First-principles data

At the HSE06 on r²SCAN geometries level, an In atom (with a share of the trapped electrons; neighbours O at 2.15, 2.17 and 2.31 Å; nearest metal In at 2.99 Å; 1.66 Å from the defect) at an O vacancy with one H 2.5 Å away (charge -1; as H on metal; the missing O was bonded to 3 In; the metals nearest to the vacant site are In at 1.7 Å, In at 2.0 Å, In at 2.5 Å, In at 3.3 Å and In at 4.0 Å) in In2O3 with an amorphous structure (remark: such values missed their lab check, which had only other elements; a learned potential made the glass; it may ionize in a larger cell; metals trap two of the electrons, and in HSE06 such forms are almost never as stable as charge +1) shows a ¹¹⁵In NMR quadrupolar coupling parameter C_Q of -307 MHz and an electric field gradient asymmetry parameter of 0.71. At the r²SCAN level, an In atom (bonded to 5 O at 2.04 to 2.24 Å) in amorphous indium-zinc oxide (5:1 In:Zn) (defect-free, melt-quenched sample 4) (remark: such values missed their lab check, which had only other elements; a learned potential made the glass) shows a ¹¹⁵In NMR quadrupolar coupling parameter C_Q of 94 MHz and an electric field gradient asymmetry parameter of 0.28. At the HSE06 on r²SCAN geometries level, an In atom (bonded to 6 O at 2.10 to 2.34 Å) in amorphous In-Ga oxide (In:Ga = 2:1) (defect-free, quenched sample 6) (remark: such values missed their lab check, which had only other elements; a learned potential made the glass) shows a ¹¹⁵In NMR quadrupolar coupling parameter C_Q of 109 MHz. At the HSE06 on r²SCAN geometries level, an In atom (bonded to 6 O; 3.24 Å from the defect) at interstitial H (charge +1; as a hydroxyl; nearest metals Ga at 2.7 Å, In at 2.7 Å, In at 2.8 Å, In at 2.9 Å and In at 3.0 Å) in amorphous 4:1:1 indium-gallium-zinc oxide (remark: such values missed their lab check, which had only other elements; a learned potential made the glass; includes a lasting rearrangement of the glass; the sign means little, as η is near 1) shows a ¹¹⁵In NMR quadrupolar coupling parameter C_Q of -227 MHz.